Simulation summary

According to HSE06 hybrid DFT, 2H-moly disulfide (space group P6_3/mmc, #194) (under +2% of biaxial strain in the (0001) plane) has a calculated largest energy gap near the Fermi level of 1.163 eV and a calculated energy gap between occupied and unoccupied states of 1.163 eV.